Calculated properties

Crystal  Symmetry  Case  Method  Remark  Result
SrAgCu$_2$  R3m, #160  (11-20) facet, d$_{slab}$ = 6.4 Å  DFT-r2SCAN  -  E$_{vac}$ − E$_F$ 3.5 eV
YZr$_2$Zn$_9$  C2/m, #12  Ta-for-Zr substitution, 1 out of 6  PET-OMat-S (machine-learned potential)  -  energy of substitution 1.0 eV
Ba3FeNb2O9  P-3m1  -  DFT-r2SCAN  -  magnetization M 0.3 μ_B/atom
ScInAlN$_3$  C2/c, #15  (010) facet, d$_{slab}$ = 14.0 Å  DFT-HSE06  doubtful: it includes the strain energy of another functional's geometry  surface energy σ 2.3 J m⁻²